First-principles data

We ran GGA-PBEsol on HKNaP (P3m1, No. 156) and found that its calculated smallest direct gap is 1.511 eV.

When gallium tantalate (Cmmm, No. 65) (+1% strain applied along the [010] axis) is calculated with MS2, the calculated smallest direct gap is 2.248 eV.

We ran revM11 on Si5Sn (P2/m, No. 10) (in the unit cell of GeSi5) and found that its calculated smallest direct gap is 4.157 eV.

We ran HSE on BGa2N2P (Imm2, No. 44) (-1% strain applied along the [001] axis) and found that its calculated smallest direct gap is 2.431 eV.

When zirconium molybdate (C2/m, No. 12) (shear strain of +1.12% between the [100] and [010] directions) is calculated with r²SCAN+rVV10, the calculated smallest direct gap is 3.468 eV.

We ran HSE on MgZrN2 (I41/amd) and found that its calculated smallest direct gap is 1.607 eV.

We ran MS-B86bl on BaCaF4 (Cmcm, No. 63) and found that its calculated smallest direct gap is 6.795 eV.

We ran HSE on Al2As3Ga2P (Amm2, No. 38) (in the unit cell of Ga2Al2PSb3) and found that its calculated smallest direct gap is 0.763 eV.

When BaSn2Te3 (P-3m1) is calculated with TM, the calculated smallest direct gap is 0.739 eV.

We ran GLLB-SC on magnesium germanium arsenide (I-42d, No. 122) (at p = 1.5 GPa) and found that its calculated smallest direct gap is 1.764 eV.

We ran HSE on Al4AsP3 (Amm2) and found that its calculated smallest direct gap is 2.149 eV.

We ran PBE0-1/3 on Ba4GeO8Si (Pmn2_1, No. 31) (at p = 8 GPa) and found that its calculated smallest direct gap is 8.255 eV.

We ran HSE06+D3(BJ) on As2SSe2 (R-3m, No. 166) and found that its calculated smallest direct gap is 0.679 eV.

We ran HSE on Sr2HfO4 (Pbam) (+1.5% biaxial strain in the (001) plane) and found that its calculated smallest direct gap is 5.015 eV, its energy relative to the unstrained cell is 5.072 meV/atom and its mean in-plane stress, positive in tension is 3.571 GPa.

When Mg3Hg3S4Se2 (P3m1) (on the lattice of Cd3Hg3S4Se2) is calculated with HSE, the calculated smallest direct gap is 0.800 eV.

We ran evGW@r²SCAN on FePTe (P2_1/c, No. 14) and found that its calculated smallest direct gap is 1.322 eV.